When TiYSi2O7 in C2, no. 5 is calculated with r2SCAN+U shifted to the HSE06 gap, the refractive index n for 589 nm light polarised normal to (001) is 1.76, the refractive index at 589 nm for light polarized along b is 1.79 and the refractive index along the a axis at 589 nm is 1.82.